{"compound": "AgCd2AlS4", "space_group": "I-42m, no. 121", "method": "HSE", "formation enthalpy [eV per atom]": -0.84}
{"compound": "TmCuS2", "space_group": "Pnma, no. 62", "method": "r²SCAN", "formation enthalpy [eV per atom]": -1.61}
{"compound": "ZrNbSb", "space_group": "Pnma, no. 62", "method": "r²SCAN", "formation enthalpy [eV per atom]": -0.62}
{"compound": "Ti2Mo2C3", "space_group": "C2/m, no. 12", "method": "LDA", "formation enthalpy [eV per atom]": -0.64}
{"compound": "Tm7Ta8AuC16", "space_group": "P-1, no. 2", "method": "r²SCAN", "formation enthalpy [eV per atom]": -0.54}
{"compound": "LiTmW2O8", "space_group": "P2/c, no. 13", "system": "nonmagnetic calculation", "method": "r²SCAN", "formation enthalpy [eV per atom]": -2.77}
{"compound": "Ag2(ClO4)(SCN)", "space_group": "C2/c", "method": "HSE", "formation enthalpy [eV per atom]": 0.09}
{"compound": "Ca2IrSn2", "space_group": "C2/m", "method": "r²SCAN", "formation enthalpy [eV per atom]": -0.69}
{"compound": "Na15Ba12MoAs16", "space_group": "Cm, no. 8", "method": "r²SCAN+rVV10", "formation enthalpy [eV per atom]": -0.93}
{"compound": "Sc3BO6", "space_group": "Pnma", "method": "r²SCAN+rVV10", "formation enthalpy [eV per atom]": -3.59}
{"compound": "Ag2HgSiTe3Se", "space_group": "P1, no. 1", "method": "r²SCAN+rVV10", "formation enthalpy [eV per atom]": -0.14}
{"compound": "AgIn2SbTe2", "space_group": "I-4m2", "method": "HSE06+D3", "formation enthalpy [eV per atom]": -0.23}